Computed values

CdBr₂ (cadmium dibromide) in P6₃mc, no. 186, free-standing 2D crystal, 1 monolayer
functional: HSE06+D3
computed smallest direct gap: 4.546 eV
experimental value: bulk CdBr2 (R-3m): band gap 4.5 eV